First-principles data

r²SCAN+rVV10 run on Ru(0001) with 1 ML of H in fcc sites, P atom (bonded to 3 H, and to Ru of the surface) of intact adsorbed PH3, adsorbed at a surface density of 0.99 × 10¹⁴ per cm² finished: P–H bond length = 1.41 Å, adsorbate–surface P–Ru bond length = 2.29 Å, perpendicular height above the outermost heavy atom of the adsorbate-free substrate = 2.6 Å
r2SCAN run on hafnon (HfO4Si), P–H complex (P(Si)–H(i)), Cs geometry, charge q = 0 finished: phosphorus–hydrogen bond distance in the defect center = 1.386 Å, total spin magnetic moment = 0 Bohr magnetons